crystal & space group & system & method & remark & result \\
\hline
ReB2-type ruthenium diboride(101̄0) surface & - & film thickness 5.0 Å & WC & - & work function 5.0 eV \\
AgMnO₂ & C2/m & V_Mn⁰, 36-atom cell, chemical potentials of the pure elements & optB88-vdW & not the ground state; doubtful: it includes the strain energy of another functional's geometry & E_form 2.4 eV \\
BaAg₂Zn₂(100) surface & I4/mmm & film thickness 4.7 Å & r2SCAN+SOC & - & γ_surf 0.7 J m⁻² \\
TaMoCo₅Pt & Amm2 & Zr_Ta, 25% Zr substitution & r²SCAN & - & near-Fermi-level density of states (DOS, window half-width ≈ 0.4 eV) 0.681 states/eV per atom; spin polarization around the Fermi energy -13.01 %; total spin moment per cell 14.2 μ_B; largest atomic spin magnetic moment 1.109 μ_B \\
Si₂Se & - & S_Se in a sheet, 1 in every 16 substituted & r²SCAN & - & calculated width of the largest electronic gap close to EF 0.276 eV; calculated ε(lowest unoccupied) − ε(highest occupied) 0.276 eV \\
Ti₂NbGe₂ & P4/mbm & - & BEEF-vdW & - & near-Fermi-level density of states (DOS, window half-width ≈ 0.2 eV) 0.520 states/eV per atom \\
InAl₄As₂Sb₃(010) surface & Cm & film thickness 6.4 Å & rMS-RPBEl & doubtful: it includes the strain energy of another functional's geometry & γ_surf 0.5 J m⁻² \\
Cd₂ZnS₃(101̄0) surface & P6₃mc & film thickness 10.4 Å & HSE12 & - & electron affinity 3.8 eV \\